Calculated properties

InGaZnO4 (amorphous, quench rate = 3 K/ps), O atom (of a hydroxyl; neighbours Zn at 2.01 Å (which has 4 O), Zn at 2.03 Å (4 O), In at 2.19 Å (6 O); H at 1.004 Å; 1.0 Å from the defect) at interstitial H (charge +1; as a hydroxyl; nearest metals Zn at 2.4 Å, Zn at 2.4 Å, In at 2.6 Å, Zn at 2.7 Å and In at 2.9 Å), 1 eV smearing, energy calibration from the experimental ZnO peak position
functional: r²SCAN with a full core hole
remark: such values missed their lab check; a learned potential made the glass
X-ray absorption onset E_onset at the O K edge (0.25 Mb criterion): 534.06 eV
O K-edge XAS centroid (528–548 eV): 539.49 eV
photon energy at the only peak of the oxygen K-edge X-ray absorption spectrum: 538.9 eV

non-crystalline In–Ga–Zn oxide with [In]:[Ga]:[Zn] = 2:1:3, O atom (of a hydroxyl; neighbours Zn at 1.97 Å (which has 4 O), Zn at 1.97 Å (4 O), Zn at 2.10 Å (4 O); H at 0.986 Å; 0.99 Å from the defect) at interstitial H (charge +1; as a hydroxyl; nearest metals Zn at 2.4 Å, Zn at 2.5 Å, Zn at 2.6 Å, Ga at 2.9 Å and Zn at 3.2 Å), 1 eV smearing, energy calibration from the experimental ZnO peak position
functional: r²SCAN with half a core hole
remark: such values missed their lab check; a learned potential made the glass; includes a lasting rearrangement of the glass
X-ray absorption onset E_onset at the O K edge (0.25 Mb criterion): 534.53 eV
O K-edge XAS centroid (528–548 eV): 540.24 eV
photon energy at the only peak of the oxygen K-edge X-ray absorption spectrum: 539.6 eV

amorphous In-Zn-O with In:Zn = 1:5, O atom (of a hydroxyl; neighbours Zn at 2.01 Å (which has 4 O), Zn at 2.10 Å (4 O), In at 2.15 Å (5 O); H at 0.997 Å; 1.0 Å from the defect) at interstitial H (charge +1; as a hydroxyl; nearest metals Zn at 2.4 Å, Zn at 2.4 Å, Zn at 2.5 Å, Zn at 2.6 Å and Zn at 2.7 Å), 1 eV smearing, energy calibration from the experimental ZnO peak position
functional: r²SCAN with half a core hole
remark: such values missed their lab check; a learned potential made the glass; includes a lasting rearrangement of the glass
X-ray absorption onset E_onset at the O K edge (0.25 Mb criterion): 533.35 eV
O K-edge XAS centroid (528–548 eV): 540.30 eV
1st peak energy in O K-XANES (of 3 peaks): 536.3 eV
O K-edge XAS peak position (peak 2 of 3): 538.4 eV
O K-edge XANES peak position (peak 3 of 3): 541.1 eV

amorphous Ga-Zn-O with Ga:Zn = 1:1, O atom (neighbours Ga at 1.81 Å (which has 4 O), Ga at 1.92 Å (5 O), Zn at 1.94 Å (4 O)), melt-quench model no. 3, without defects, 1 eV smearing, energy calibration from the experimental ZnO peak position
functional: r²SCAN with half a core hole
remark: such values missed their lab check; a learned potential made the glass
X-ray absorption onset E_onset at the O K edge (0.25 Mb criterion): 532.40 eV
O K-edge XAS centroid (528–548 eV): 539.21 eV
1st peak energy in O K-XANES (of 3 peaks): 534.9 eV
O K-edge XAS peak position (peak 2 of 3): 536.5 eV
O K-edge XANES peak position (peak 3 of 3): 539.2 eV